Calculated properties

compound, space group, case, experiment, theory, remark, result
cubic Nb4Li3NaO12, "Im-3m, No. 229", -, -, SevenNet-0 (machine-learned potential), -, lowest optical phonon at the zone centre (negative if imaginary) -257.4 cm⁻¹
hexagonal SnTi2, "P6_3/mmc, No. 194", +1.2% shear deformation between [1-100] and [0001], -, DFT (r2SCAN), -, energy relative to the unstrained cell 0.467 meV/atom; shear stress 0.683 GPa
BaLaC, P4/nmm, -, -, DFT (r2SCAN), -, volume 32 Å³/atom
tetragonal LuLiO2, "I4_1/amd, No. 141", -0.75% equibiaxial strain in (110), -, r2SCANh, -, calculated smallest direct gap 5.598 eV
trigonal NiPtPdTe6, "P312, No. 149", -, -, RPA@r2SCAN, doubtful: it includes the strain energy of another functional's geometry, formation energy -0.3 eV/atom
Zr3Ti3Ir2, R32, -, -, DFT-LDA, doubtful: it includes the strain energy of another functional's geometry, formation energy -0.5 eV/atom
monoclinic Cs2H4AsPO8, "C2, No. 5", -, -, MACE-MPA-0 (machine-learned potential), -, volume 16 Å³/atom
ZrTaV6, Amm2, -, -, MACE-MPA-0 (machine-learned potential), -, shear modulus (Hill average) 29.20 GPa; Young's modulus (Hill average) 81.60 GPa; Poisson's ratio (Hill average) 0.397; longitudinal speed of sound in a polycrystal 4.667 km/s; transverse speed of sound in a polycrystal 1.927 km/s; elastic Debye temperature 261.8 K
monoclinic HfBaS4, "C2/c, No. 15", -, -, hybrid DFT (HSE06), -, formation energy -1.6 eV/atom
trigonal Hf2NbCr3N6, "P3m1, No. 156", -, -, PBEsol+DMFT, -, largest lasting moment of a d shell in the paramagnet 2.490 μB; largest instantaneous moment of a d shell 2.810 μB
bismuth-IV, -, -2.25% equibiaxial strain in (010), "Bi (phase not stated): band gap 0.8 eV (monolayer, planar honeycomb bonded to SiC(0001), topologically nontrivial gap)", HSEsol+SOC, -, calculated band gap 0.0 eV
Co7Pb, I4/mmm, -, -, DFT (PBEsol), without LO-TO splitting, highest zone-center phonon frequency 265 cm-1